Relaxed structures from a DFT study of these cases:
- a 2-atom Re cluster on hydroxylated α-Al2O3(0001), with 15.3 bridging OH per nm²
- a single Re adatom on hydroxylated α-Al2O3(0001), with 15.3 bridging OH per nm²
- a 3-atom Re cluster on hydroxylated α-Al2O3(0001), with 15.3 bridging OH per nm²
- a 4-atom Re cluster on hydroxylated α-Al2O3(0001), with 15.3 bridging OH per nm²
- a 5-atom Re cluster on hydroxylated α-Al2O3(0001), with 15.3 bridging OH per nm²
- a 6-atom Re cluster on hydroxylated α-Al2O3(0001), with 15.3 bridging OH per nm²

They can include metastable forms and reference structures, such as a clean host or a free molecule. Learned potentials proposed many of the starting structures, and made any amorphous part.

A slab (Al49H21O84Re4, net moment 2 μB), relaxed in PBEsol with the first 35 atoms held:
158
Lattice="12.5758 0 0 -6.2879 10.891 0 0 0 26" pbc="T T F"
Al 0.001 0 2
Al 8.085 1.556 2
Al 3.594 3.112 2
Al -0.897 4.668 2
Al 7.187 6.224 2
Al 2.696 7.78 2
Al -1.796 9.336 2
O 11.002 0.59 2.137
O 1.299 1.069 2.137
O 3.871 1.453 2.137
O 6.511 2.146 2.137
O 9.383 2.625 2.137
O -0.621 3.009 2.137
O 2.019 3.702 2.137
O 4.892 4.181 2.137
O 7.464 4.565 2.137
O -2.472 5.258 2.137
O 0.401 5.737 2.137
O 2.972 6.121 2.137
O 5.612 6.814 2.137
O -4.091 7.293 2.137
O -1.519 7.677 2.137
O 1.121 8.369 2.137
O 3.994 8.848 2.137
O 6.565 9.233 2.137
O -3.37 9.925 2.137
O -0.498 10.404 2.137
O 2.074 10.788 2.137
Al 5.39 1.038 3.002
Al 0.899 2.594 3.002
Al 8.984 4.149 3.002
Al 4.492 5.705 3.002
Al 0.001 7.261 3.002
Al -4.49 8.817 3.002
Al 3.594 10.373 3.002
Al 2.697 0.519 3.293
Al 10.781 2.073 3.291
Al 6.289 3.631 3.293
Al 1.798 5.187 3.292
Al -2.694 6.744 3.292
Al 5.389 8.299 3.289
Al 0.898 9.854 3.298
O 4.278 0.069 4.295
O 6.788 0.562 4.302
O 9.6 0.932 4.288
O -0.213 1.621 4.282
O 2.301 2.112 4.287
O 5.116 2.488 4.298
O 7.866 3.176 4.29
O 10.377 3.671 4.289
O 0.623 4.048 4.285
O 3.376 4.733 4.29
O 5.886 5.223 4.281
O 8.702 5.597 4.288
O -1.113 6.29 4.292
O 1.393 6.779 4.294
O 4.203 7.155 4.285
O 6.965 7.849 4.275
O -3.088 8.337 4.288
O -0.284 8.71 4.298
O 2.474 9.402 4.292
O 4.988 9.89 4.282
O -4.769 10.267 4.285
Al 7.179 6.226 5.146
Al 8.093 1.559 5.169
Al 3.598 3.108 5.167
Al -0.891 4.662 5.153
Al 2.692 7.777 5.171
Al -1.796 9.338 5.176
Al 6.288 10.888 5.16
Al 5.397 1.037 5.638
Al 0.906 2.585 5.622
Al 8.982 4.154 5.622
Al 4.477 5.707 5.619
Al -0.003 7.258 5.632
Al -4.497 8.826 5.615
Al 3.59 10.367 5.622
O -0.622 3.225 6.445
O 8.279 7.186 6.439
O 8.358 0.12 6.486
O 11.188 0.47 6.471
O 1.126 0.953 6.474
O 3.881 1.675 6.494
O 6.701 2.044 6.538
O 9.189 2.517 6.486
O 2.211 3.584 6.485
O 4.702 4.078 6.485
O 7.446 4.768 6.473
O -2.271 5.167 6.49
O 0.21 5.633 6.513
O 2.962 6.342 6.485
O 5.786 6.703 6.464
O -1.519 7.878 6.513
O 1.3 8.254 6.497
O 3.799 8.737 6.48
O 6.56 9.455 6.468
O -3.176 9.805 6.487
O -0.679 10.292 6.5
Al 2.704 0.507 7.419
Al 10.797 2.05 7.408
Al 6.261 3.648 7.418
Al 1.81 5.177 7.429
Al -2.745 6.751 7.381
Al 5.381 8.299 7.404
Al 0.902 9.847 7.428
Al 12.563 0.009 7.743
Al -0.892 4.645 7.722
Al 7.14 6.254 7.717
Al 8.092 1.548 7.756
Al 3.572 3.122 7.754
Al 2.667 7.794 7.763
Al -1.812 9.338 7.778
O 10.526 3.533 8.535
H 8.522 3.773 8.454
O 8.696 5.775 8.505
O 9.624 1.084 8.615
O -0.408 1.531 8.627
O 2.454 1.984 8.649
O 5.133 2.675 8.637
O 0.645 4.164 8.569
O 6.043 5.114 8.637
O 4.215 7.299 8.589
O 6.753 7.776 8.626
O -2.959 8.192 8.601
H 7.511 8.407 8.649
O -0.264 8.859 8.62
O 5.124 9.774 8.621
O -4.759 10.406 8.594
O 6.954 0.452 8.678
H 4.846 0.595 8.709
H 0.336 2.174 8.674
O 7.79 3.141 8.734
O 3.187 4.657 8.659
H 3.947 5.288 8.665
O 1.531 6.656 8.657
O 2.282 9.33 8.66
H 3.054 9.947 8.681
O -2.212 10.87 8.672
O -1.261 6.137 8.841
H -0.486 6.769 8.824
H 7.409 0.109 9.467
H 9.825 1.399 9.523
H 2.875 1.677 9.47
H 5.196 3.085 9.514
H -1.864 3.318 9.503
H 0.756 4.277 9.526
H 6.418 5.01 9.542
H 8.689 5.962 9.503
H 1.946 6.332 9.475
H 4.408 7.549 9.503
H -2.886 7.939 9.542
H -0.123 9.154 9.531
H 5.515 9.486 9.462
H -4.617 10.696 9.506
Re 8.485 3.681 10.801
Re -2.047 5.423 10.774
Re 10.442 3.466 11.919
Re 8.562 5.67 11.876

A slab (Al49H21O84Re4, net moment 2 μB), relaxed in rev-vdW-DF2 with the first 35 atoms held:
158
Lattice="12.5758 0 0 -6.2879 10.891 0 0 0 26" pbc="T T F"
Al 0.001 0 2
Al 8.085 1.556 2
Al 3.594 3.112 2
Al -0.897 4.668 2
Al 7.187 6.224 2
Al 2.696 7.78 2
Al -1.796 9.336 2
O 11.002 0.59 2.137
O 1.299 1.069 2.137
O 3.871 1.453 2.137
O 6.511 2.146 2.137
O 9.383 2.625 2.137
O -0.621 3.009 2.137
O 2.019 3.702 2.137
O 4.892 4.181 2.137
O 7.464 4.565 2.137
O -2.472 5.258 2.137
O 0.401 5.737 2.137
O 2.972 6.121 2.137
O 5.612 6.814 2.137
O -4.091 7.293 2.137
O -1.519 7.677 2.137
O 1.121 8.369 2.137
O 3.994 8.848 2.137
O 6.565 9.233 2.137
O -3.37 9.925 2.137
O -0.498 10.404 2.137
O 2.074 10.788 2.137
Al 5.39 1.038 3.002
Al 0.899 2.594 3.002
Al 8.984 4.149 3.002
Al 4.492 5.705 3.002
Al 0.001 7.261 3.002
Al -4.49 8.817 3.002
Al 3.594 10.373 3.002
Al 2.697 0.519 3.301
Al 10.781 2.073 3.299
Al 6.289 3.631 3.3
Al 1.798 5.187 3.3
Al -2.694 6.744 3.3
Al 5.389 8.299 3.297
Al 0.898 9.854 3.305
O 4.277 0.068 4.304
O 6.789 0.561 4.311
O 9.599 0.934 4.298
O -0.214 1.62 4.292
O 2.303 2.112 4.297
O 5.114 2.489 4.307
O 7.865 3.175 4.3
O 10.379 3.67 4.299
O 0.622 4.049 4.294
O 3.376 4.732 4.3
O 5.888 5.223 4.29
O 8.701 5.598 4.297
O -1.114 6.289 4.303
O 1.395 6.779 4.304
O 4.203 7.156 4.295
O 6.965 7.848 4.284
O -3.086 8.337 4.297
O -0.284 8.712 4.308
O 2.473 9.401 4.302
O 4.99 9.89 4.292
O -4.771 10.268 4.295
Al 8.092 1.558 5.183
Al 3.597 3.109 5.182
Al -0.891 4.662 5.169
Al 7.179 6.227 5.159
Al 2.693 7.778 5.186
Al -1.796 9.338 5.19
Al 6.287 10.889 5.176
Al 0.907 2.585 5.639
Al 8.982 4.153 5.636
Al 4.478 5.707 5.636
Al -0.002 7.258 5.649
Al -4.496 8.827 5.631
Al 3.59 10.367 5.639
Al 5.396 1.036 5.654
O 8.358 0.118 6.508
O 11.188 0.473 6.49
O 1.127 0.955 6.497
O 3.88 1.673 6.516
O 9.19 2.518 6.505
O -0.62 3.225 6.467
O 2.21 3.586 6.505
O 4.704 4.077 6.504
O 7.447 4.767 6.494
O -2.275 5.167 6.511
O 0.211 5.634 6.535
O 2.962 6.339 6.508
O 5.785 6.705 6.483
O 8.282 7.187 6.458
O -1.519 7.877 6.534
O 1.3 8.255 6.518
O 3.802 8.738 6.502
O 6.56 9.454 6.491
O -3.177 9.808 6.506
O -0.677 10.293 6.52
O 6.699 2.045 6.555
Al 2.704 0.507 7.447
Al 10.797 2.051 7.429
Al 6.263 3.646 7.44
Al -2.744 6.75 7.407
Al 5.383 8.299 7.433
Al 1.81 5.177 7.457
Al 0.903 9.848 7.456
Al 7.141 6.253 7.74
Al 12.564 0.01 7.77
Al 8.091 1.55 7.783
Al 3.574 3.121 7.78
Al -0.894 4.649 7.75
Al 2.668 7.794 7.79
Al -1.81 9.34 7.802
H 8.522 3.767 8.501
O 8.693 5.777 8.537
O 9.626 1.083 8.635
O 10.526 3.534 8.564
O 0.642 4.17 8.601
O 4.216 7.302 8.621
O -2.959 8.197 8.629
O 5.121 9.78 8.648
O -4.76 10.407 8.625
O 6.948 0.46 8.705
O -0.408 1.531 8.658
O 2.447 1.991 8.674
H 0.338 2.167 8.714
O 5.135 2.672 8.664
O 3.188 4.653 8.69
O 6.036 5.118 8.655
H 3.946 5.281 8.709
O 1.529 6.66 8.686
O 6.757 7.771 8.656
H 7.51 8.403 8.692
O -0.266 8.861 8.65
O 2.282 9.327 8.691
H 3.049 9.944 8.723
O -2.212 10.868 8.702
H 4.841 0.593 8.754
O 7.787 3.14 8.764
O -1.27 6.134 8.872
H -0.502 6.768 8.863
H 7.362 0.144 9.526
H 2.821 1.714 9.526
H -1.855 3.312 9.52
H 8.688 5.978 9.523
H 1.911 6.364 9.529
H 4.406 7.529 9.542
H 5.471 9.519 9.515
H -4.617 10.67 9.546
H 9.829 1.36 9.551
H 5.2 3.047 9.556
H 0.77 4.27 9.557
H 6.369 5.017 9.573
H -2.885 7.974 9.575
H -0.124 9.13 9.569
Re 8.468 3.677 10.881
Re -2.049 5.428 10.857
Re 10.441 3.454 11.999
Re 8.542 5.683 11.955

A slab (Al49H21O84Re4, net moment 2 μB), relaxed in PBEsol with the first 35 atoms held:
158
Lattice="12.5758 0 0 -6.2879 10.891 0 0 0 26" pbc="T T F"
Al 0.001 0 2
Al 8.085 1.556 2
Al 3.594 3.112 2
Al -0.897 4.668 2
Al 7.187 6.224 2
Al 2.696 7.78 2
Al -1.796 9.336 2
O 11.002 0.59 2.137
O 1.299 1.069 2.137
O 3.871 1.453 2.137
O 6.511 2.146 2.137
O 9.383 2.625 2.137
O -0.621 3.009 2.137
O 2.019 3.702 2.137
O 4.892 4.181 2.137
O 7.464 4.565 2.137
O -2.472 5.258 2.137
O 0.401 5.737 2.137
O 2.972 6.121 2.137
O 5.612 6.814 2.137
O -4.091 7.293 2.137
O -1.519 7.677 2.137
O 1.121 8.369 2.137
O 3.994 8.848 2.137
O 6.565 9.233 2.137
O -3.37 9.925 2.137
O -0.498 10.404 2.137
O 2.074 10.788 2.137
Al 5.39 1.038 3.002
Al 0.899 2.594 3.002
Al 8.984 4.149 3.002
Al 4.492 5.705 3.002
Al 0.001 7.261 3.002
Al -4.49 8.817 3.002
Al 3.594 10.373 3.002
Al 2.695 0.519 3.294
Al 10.781 2.074 3.293
Al 6.288 3.631 3.29
Al 1.795 5.186 3.294
Al -2.692 6.744 3.292
Al 5.391 8.3 3.294
Al 0.898 9.853 3.293
O 4.277 0.068 4.29
O 6.789 0.557 4.283
O 9.602 0.928 4.287
O -0.221 1.622 4.293
O 2.291 2.111 4.285
O 5.107 2.494 4.29
O 7.867 3.182 4.287
O 10.379 3.668 4.284
O 0.614 4.042 4.288
O 3.376 4.736 4.292
O 5.889 5.229 4.29
O 8.699 5.599 4.284
O -1.113 6.294 4.284
O 1.401 6.78 4.288
O 4.212 7.156 4.297
O 6.966 7.848 4.293
O -3.091 8.34 4.287
O -0.277 8.713 4.287
O 2.481 9.401 4.295
O 4.99 9.89 4.294
O -4.773 10.268 4.288
Al 8.09 1.552 5.148
Al 0.002 0 5.172
Al 3.583 3.106 5.164
Al -0.899 4.669 5.164
Al 7.191 6.227 5.159
Al 2.691 7.777 5.169
Al -1.79 9.335 5.171
Al 5.383 1.031 5.623
Al 0.884 2.593 5.632
Al 8.99 4.15 5.614
Al 4.485 5.716 5.618
Al 0 7.264 5.624
Al -4.483 8.826 5.625
Al 3.594 10.364 5.632
O 8.355 0.108 6.485
O 11.179 0.47 6.501
O 1.111 0.965 6.489
O 3.871 1.69 6.476
O 6.704 2.035 6.464
O 9.195 2.509 6.475
O -0.64 3.23 6.488
O 2.203 3.586 6.485
O 4.702 4.099 6.491
O 7.452 4.795 6.477
O -2.285 5.158 6.462
O 0.21 5.625 6.472
O 2.969 6.338 6.494
O 5.799 6.685 6.519
O 8.314 7.187 6.469
O -1.511 7.912 6.479
O 1.311 8.256 6.488
O 3.82 8.727 6.502
O 6.569 9.459 6.48
O -3.181 9.823 6.486
O -0.674 10.3 6.488
Al 6.275 3.623 7.331
Al 2.701 0.53 7.421
Al 10.778 2.064 7.446
Al 1.762 5.169 7.407
Al -2.662 6.758 7.42
Al 5.416 8.298 7.407
Al 0.901 9.841 7.445
Al 8.067 1.537 7.716
Al -0.94 4.687 7.749
Al 7.241 6.268 7.744
Al 2.678 7.786 7.749
Al 12.554 0.025 7.763
Al 3.581 3.147 7.764
Al -1.817 9.367 7.763
H 8.627 3.689 8.42
O 7.759 3.191 8.546
O 6.906 0.476 8.619
O 9.579 1.103 8.624
O 5.158 2.709 8.565
O 10.441 3.58 8.583
O 0.592 4.176 8.585
O 8.763 5.776 8.559
O -1.296 6.224 8.642
O 1.514 6.668 8.619
O 6.777 7.775 8.641
O -2.958 8.237 8.624
O -0.273 8.881 8.61
O 5.136 9.749 8.647
O -4.764 10.434 8.606
O 4.078 0.01 8.653
H 4.854 0.62 8.662
O -0.436 1.545 8.661
O 2.463 2.01 8.655
H 0.303 2.198 8.698
O 3.118 4.665 8.664
H 3.714 5.443 8.68
H -0.516 6.829 8.664
O 4.231 7.23 8.652
H 7.545 8.396 8.693
O 2.288 9.306 8.666
H 3.028 9.956 8.707
O 6.208 5.106 8.805
H 5.411 5.613 9.064
H 9.65 1.411 9.547
H 2.888 1.711 9.477
H 10.52 3.474 9.548
H 0.768 4.398 9.509
H 8.88 5.775 9.541
H 1.826 6.393 9.495
H 4.331 7.646 9.524
H -2.629 7.907 9.476
H -0.111 9.145 9.527
H 5.577 9.465 9.466
H -4.593 10.714 9.515
H 7.148 0.354 9.553
H 5.318 2.797 9.551
Re 7.158 4.026 10.431
Re 6.178 2.932 12.146
Re 8.424 4.747 12.165
Re 8.382 2.5 12.35

A slab (Al49H21O84Re4, net moment 2 μB), relaxed in rev-vdW-DF2 with the first 35 atoms held:
158
Lattice="12.5758 0 0 -6.2879 10.891 0 0 0 26" pbc="T T F"
Al 0.001 0 2
Al 8.085 1.556 2
Al 3.594 3.112 2
Al -0.897 4.668 2
Al 7.187 6.224 2
Al 2.696 7.78 2
Al -1.796 9.336 2
O 11.002 0.59 2.137
O 1.299 1.069 2.137
O 3.871 1.453 2.137
O 6.511 2.146 2.137
O 9.383 2.625 2.137
O -0.621 3.009 2.137
O 2.019 3.702 2.137
O 4.892 4.181 2.137
O 7.464 4.565 2.137
O -2.472 5.258 2.137
O 0.401 5.737 2.137
O 2.972 6.121 2.137
O 5.612 6.814 2.137
O -4.091 7.293 2.137
O -1.519 7.677 2.137
O 1.121 8.369 2.137
O 3.994 8.848 2.137
O 6.565 9.233 2.137
O -3.37 9.925 2.137
O -0.498 10.404 2.137
O 2.074 10.788 2.137
Al 5.39 1.038 3.002
Al 0.899 2.594 3.002
Al 8.984 4.149 3.002
Al 4.492 5.705 3.002
Al 0.001 7.261 3.002
Al -4.49 8.817 3.002
Al 3.594 10.373 3.002
Al 2.695 0.519 3.302
Al 10.781 2.074 3.301
Al 6.288 3.631 3.298
Al 1.796 5.186 3.302
Al -2.692 6.744 3.3
Al 5.391 8.3 3.302
Al 0.898 9.853 3.301
O 4.276 0.067 4.3
O 6.791 0.557 4.293
O 9.601 0.93 4.297
O -0.221 1.62 4.303
O 2.293 2.111 4.294
O 5.107 2.495 4.3
O 7.867 3.181 4.297
O 10.381 3.668 4.293
O 0.614 4.044 4.298
O 3.374 4.735 4.302
O 5.89 5.228 4.3
O 8.699 5.601 4.294
O -1.114 6.292 4.295
O 1.402 6.78 4.299
O 4.211 7.158 4.307
O 6.964 7.846 4.303
O -3.09 8.339 4.297
O -0.278 8.714 4.297
O 2.481 9.4 4.305
O 4.992 9.89 4.303
O -4.774 10.269 4.298
Al 8.09 1.553 5.163
Al 3.583 3.106 5.178
Al -0.899 4.669 5.179
Al 7.19 6.226 5.174
Al 2.691 7.778 5.184
Al -1.79 9.335 5.185
Al -6.286 10.89 5.186
Al 5.383 1.031 5.639
Al 0.885 2.592 5.648
Al 8.991 4.15 5.629
Al 4.484 5.717 5.635
Al 0 7.264 5.641
Al -4.484 8.826 5.642
Al 3.595 10.365 5.649
O 8.356 0.107 6.507
O 11.179 0.472 6.52
O 1.113 0.965 6.509
O 3.868 1.686 6.495
O 6.702 2.037 6.483
O 9.197 2.511 6.496
O -0.638 3.228 6.508
O 2.202 3.589 6.504
O 4.704 4.1 6.511
O 7.453 4.791 6.498
O -2.286 5.158 6.482
O 0.212 5.626 6.493
O 2.969 6.336 6.518
O 5.797 6.686 6.54
O 8.313 7.187 6.491
O -1.512 7.909 6.5
O 1.31 8.258 6.509
O 3.821 8.728 6.523
O 6.568 9.456 6.503
O -3.182 9.823 6.506
O -0.674 10.301 6.509
Al 2.7 0.527 7.448
Al 6.275 3.623 7.357
Al 1.764 5.17 7.435
Al -2.662 6.757 7.443
Al 5.415 8.298 7.437
Al 10.78 2.065 7.469
Al 0.901 9.843 7.47
Al 8.068 1.539 7.744
Al 12.554 0.024 7.789
Al 3.578 3.142 7.787
Al -0.938 4.686 7.776
Al 7.238 6.264 7.771
Al 2.679 7.787 7.778
Al -1.816 9.367 7.788
H 8.609 3.696 8.46
O 9.584 1.104 8.649
O 5.153 2.704 8.588
O 7.755 3.186 8.581
O 10.452 3.579 8.619
O 0.594 4.182 8.617
O 8.763 5.772 8.587
O 1.515 6.671 8.648
O -0.273 8.883 8.641
O -4.764 10.432 8.634
O 4.078 0.007 8.683
O 6.909 0.48 8.652
H 4.849 0.618 8.708
O -0.433 1.543 8.693
O 2.454 2.013 8.678
H 0.308 2.188 8.741
O 3.119 4.654 8.696
H 3.719 5.422 8.742
O -1.297 6.222 8.671
H -0.524 6.829 8.705
O 4.229 7.24 8.685
O 6.777 7.769 8.674
O -2.96 8.238 8.653
H 7.538 8.39 8.737
O 2.288 9.307 8.697
O 5.131 9.758 8.674
H 3.029 9.952 8.748
O 6.207 5.103 8.834
H 5.413 5.605 9.104
H 2.835 1.744 9.531
H 0.766 4.386 9.547
H 1.792 6.425 9.544
H -2.653 7.938 9.524
H 5.526 9.503 9.524
H 7.136 0.357 9.59
H 9.668 1.387 9.577
H 5.295 2.776 9.571
H 10.551 3.466 9.581
H 8.896 5.81 9.56
H 4.327 7.635 9.568
H -0.114 9.13 9.564
H -4.591 10.682 9.553
Re 7.152 4.011 10.5
Re 6.164 2.878 12.202
Re 8.443 4.708 12.24
Re 8.385 2.443 12.393

A slab (Al49H21O84Re5, net moment 1 μB), relaxed in r2SCAN+rVV10 with the first 35 atoms held:
159
Lattice="12.5758 0 0 -6.2879 10.891 0 0 0 26" pbc="T T F"
Al 0.001 0 2
Al 8.085 1.556 2
Al 3.594 3.112 2
Al -0.897 4.668 2
Al 7.187 6.224 2
Al 2.696 7.78 2
Al -1.796 9.336 2
O 11.002 0.59 2.137
O 1.299 1.069 2.137
O 3.871 1.453 2.137
O 6.511 2.146 2.137
O 9.383 2.625 2.137
O -0.621 3.009 2.137
O 2.019 3.702 2.137
O 4.892 4.181 2.137
O 7.464 4.565 2.137
O -2.472 5.258 2.137
O 0.401 5.737 2.137
O 2.972 6.121 2.137
O 5.612 6.814 2.137
O -4.091 7.293 2.137
O -1.519 7.677 2.137
O 1.121 8.369 2.137
O 3.994 8.848 2.137
O 6.565 9.233 2.137
O -3.37 9.925 2.137
O -0.498 10.404 2.137
O 2.074 10.788 2.137
Al 5.39 1.038 3.002
Al 0.899 2.594 3.002
Al 8.984 4.149 3.002
Al 4.492 5.705 3.002
Al 0.001 7.261 3.002
Al -4.49 8.817 3.002
Al 3.594 10.373 3.002
Al 2.695 0.518 3.284
Al 10.781 2.074 3.284
Al 6.289 3.628 3.277
Al 1.796 5.188 3.282
Al -2.69 6.744 3.279
Al 5.388 8.302 3.28
Al 0.898 9.853 3.284
O 4.277 0.06 4.28
O 6.789 0.559 4.282
O 9.599 0.935 4.285
O -0.216 1.621 4.285
O 2.295 2.115 4.279
O 5.109 2.486 4.276
O 7.871 3.174 4.281
O 10.382 3.667 4.282
O 0.616 4.043 4.282
O 3.373 4.734 4.272
O 5.889 5.23 4.271
O 8.702 5.601 4.27
O -1.111 6.288 4.279
O 1.399 6.783 4.277
O 4.206 7.157 4.281
O 6.97 7.849 4.273
O -3.093 8.338 4.277
O -0.282 8.711 4.279
O 2.478 9.404 4.282
O 4.994 9.896 4.283
O -4.778 10.267 4.285
Al 3.591 3.111 5.14
Al 7.189 6.227 5.114
Al -0.002 0.003 5.164
Al 8.088 1.55 5.156
Al -0.892 4.668 5.155
Al 2.688 7.781 5.156
Al -1.791 9.327 5.157
Al 5.383 1.022 5.61
Al 0.896 2.593 5.625
Al 8.994 4.147 5.604
Al 4.477 5.718 5.604
Al 0.005 7.257 5.619
Al -4.49 8.826 5.608
Al 3.589 10.377 5.619
O 4.693 4.072 6.421
O 7.457 4.776 6.432
O -2.279 5.15 6.449
O 8.304 7.188 6.449
O 8.358 0.125 6.473
O 11.185 0.48 6.477
O 1.112 0.958 6.476
O 3.863 1.666 6.45
O 6.7 2.032 6.47
O 9.181 2.528 6.495
O -0.625 3.229 6.475
O 2.204 3.591 6.483
O 0.226 5.627 6.473
O 2.965 6.338 6.464
O 5.809 6.725 6.458
O -1.517 7.899 6.463
O 1.309 8.253 6.469
O 3.804 8.739 6.458
O 6.566 9.444 6.482
O -3.183 9.809 6.467
O -0.677 10.293 6.469
Al 6.252 3.613 7.303
Al 2.699 0.502 7.401
Al 10.781 2.072 7.418
Al 1.806 5.182 7.424
Al -2.671 6.739 7.394
Al 5.367 8.316 7.385
Al 0.907 9.843 7.407
Al 7.212 6.237 7.641
Al 12.561 0.024 7.748
Al 8.052 1.571 7.742
Al 3.576 3.09 7.708
Al -0.915 4.687 7.721
Al 2.693 7.782 7.733
Al -1.812 9.348 7.736
O 5.134 2.662 8.524
O 6.031 5.108 8.494
O 8.716 5.755 8.509
O 6.93 0.454 8.613
O 9.585 1.126 8.595
O -0.434 1.539 8.64
O 2.457 1.98 8.617
O 10.498 3.576 8.583
H 8.5 3.699 8.577
O 0.612 4.22 8.601
O 3.246 4.644 8.567
H 5.111 5.444 8.565
O -1.316 6.208 8.615
O 1.573 6.661 8.628
O 4.258 7.324 8.552
O -2.963 8.219 8.589
H 7.593 8.372 8.64
O -0.272 8.874 8.572
O 2.276 9.308 8.62
O 5.134 9.775 8.585
O -4.765 10.417 8.576
O -2.217 10.868 8.624
H 4.819 0.597 8.671
H 0.306 2.166 8.7
O 7.67 3.181 8.679
H -0.575 6.834 8.657
O 6.832 7.747 8.682
H 3.024 9.925 8.662
H 7.239 0.213 9.489
H 9.758 1.327 9.515
H 2.835 1.709 9.459
H 5.219 2.947 9.466
H -1.85 3.396 9.497
H 0.685 4.521 9.508
H 3.3 4.703 9.531
H 8.81 5.887 9.469
H 1.884 6.511 9.525
H 4.353 7.409 9.525
H -2.708 7.952 9.477
H -0.108 9.076 9.493
H 5.276 9.543 9.508
H -4.591 10.633 9.493
Re 6.827 4.461 10.439
Re 6.587 7.023 10.801
Re 5.206 4.261 11.98
Re 4.917 6.568 12.246
Re 7.405 5.573 12.405

A slab (Al49H21O84Re5, net moment 1 μB), relaxed in r2SCAN+rVV10 with the first 35 atoms held:
159
Lattice="12.5758 0 0 -6.2879 10.891 0 0 0 26" pbc="T T F"
Al 0.001 0 2
Al 8.085 1.556 2
Al 3.594 3.112 2
Al -0.897 4.668 2
Al 7.187 6.224 2
Al 2.696 7.78 2
Al -1.796 9.336 2
O 11.002 0.59 2.137
O 1.299 1.069 2.137
O 3.871 1.453 2.137
O 6.511 2.146 2.137
O 9.383 2.625 2.137
O -0.621 3.009 2.137
O 2.019 3.702 2.137
O 4.892 4.181 2.137
O 7.464 4.565 2.137
O -2.472 5.258 2.137
O 0.401 5.737 2.137
O 2.972 6.121 2.137
O 5.612 6.814 2.137
O -4.091 7.293 2.137
O -1.519 7.677 2.137
O 1.121 8.369 2.137
O 3.994 8.848 2.137
O 6.565 9.233 2.137
O -3.37 9.925 2.137
O -0.498 10.404 2.137
O 2.074 10.788 2.137
Al 5.39 1.038 3.002
Al 0.899 2.594 3.002
Al 8.984 4.149 3.002
Al 4.492 5.705 3.002
Al 0.001 7.261 3.002
Al -4.49 8.817 3.002
Al 3.594 10.373 3.002
Al 2.695 0.517 3.277
Al 10.779 2.076 3.282
Al 6.293 3.632 3.279
Al 1.796 5.19 3.28
Al -2.695 6.741 3.283
Al 5.39 8.298 3.284
Al 0.9 9.854 3.283
O 4.277 0.062 4.28
O 6.789 0.555 4.28
O 9.598 0.93 4.282
O -0.22 1.622 4.272
O 2.296 2.12 4.273
O 5.108 2.49 4.27
O 7.872 3.176 4.278
O 10.382 3.672 4.275
O 0.614 4.046 4.281
O 3.376 4.737 4.275
O 5.89 5.227 4.278
O 8.7 5.6 4.278
O -1.114 6.292 4.281
O 1.402 6.784 4.283
O 4.205 7.155 4.287
O 6.971 7.84 4.281
O -3.092 8.338 4.281
O -0.282 8.714 4.285
O 2.479 9.401 4.285
O 4.99 9.893 4.279
O -4.773 10.264 4.277
Al 12.572 0 5.142
Al 3.597 3.115 5.121
Al 8.091 1.556 5.155
Al -0.905 4.669 5.157
Al 7.191 6.215 5.159
Al 2.693 7.784 5.164
Al -1.792 9.329 5.153
Al 5.402 1.035 5.602
Al 0.884 2.608 5.606
Al 8.988 4.145 5.617
Al 4.492 5.715 5.61
Al -0.003 7.264 5.618
Al -4.499 8.8 5.609
Al 3.59 10.373 5.624
O 1.102 0.959 6.422
O 3.865 1.665 6.431
O 6.706 2.038 6.443
O 8.358 0.117 6.476
O 11.189 0.476 6.48
O 9.208 2.515 6.472
O -0.63 3.23 6.458
O 2.218 3.612 6.47
O 4.705 4.081 6.456
O 7.465 4.787 6.462
O -2.286 5.141 6.47
O 0.21 5.63 6.458
O 2.976 6.331 6.491
O 5.798 6.696 6.471
O 8.303 7.181 6.471
O -1.523 7.903 6.473
O 1.305 8.258 6.477
O 3.809 8.737 6.476
O 6.562 9.446 6.455
O -3.179 9.809 6.467
O -0.701 10.305 6.493
Al 2.662 0.5 7.289
Al 10.788 2.072 7.421
Al 6.311 3.625 7.388
Al 1.772 5.206 7.386
Al -2.69 6.729 7.407
Al 5.396 8.283 7.404
Al 0.902 9.851 7.42
Al 8.069 1.575 7.723
Al 3.616 3.129 7.659
Al -0.906 4.671 7.735
Al 7.168 6.234 7.739
Al 2.684 7.806 7.747
Al -1.825 9.339 7.734
Al 6.272 10.872 7.715
O 2.452 1.97 8.505
O 5.13 2.639 8.496
O 0.664 4.223 8.536
O -4.741 10.442 8.531
O 6.897 0.466 8.574
H 4.941 0.568 8.551
O 9.594 1.105 8.596
O -0.355 1.534 8.551
H 1.531 2.292 8.602
O 7.667 3.097 8.611
O -2.021 3.547 8.628
O 6.019 5.104 8.594
O 8.71 5.761 8.572
O -1.322 6.2 8.619
O 1.54 6.669 8.581
O 4.218 7.313 8.587
O 6.768 7.755 8.626
O -2.956 8.235 8.609
O -0.296 8.905 8.596
O 2.261 9.32 8.64
O 5.155 9.759 8.62
O 4.098 0.067 8.664
H 8.414 3.717 8.656
O 3.238 4.622 8.74
H 4.013 5.228 8.686
H -0.575 6.819 8.66
H 7.521 8.37 8.667
H 2.994 9.956 8.701
H 7.081 0.32 9.505
H 9.687 1.388 9.508
H -0.279 1.674 9.514
H 5.234 2.764 9.461
H -1.704 3.384 9.524
H 0.804 4.249 9.502
H 6.298 4.809 9.466
H 8.881 5.955 9.493
H 1.67 6.453 9.507
H 4.385 7.578 9.492
H -2.661 8.009 9.494
H -0.137 9.121 9.516
H 5.532 9.497 9.465
H -4.628 10.675 9.478
Re 3.337 1.29 10.38
Re 3.081 3.853 10.885
Re 1.373 2.532 11.553
Re 4.456 2.495 12.187
Re 2.797 0.931 12.605
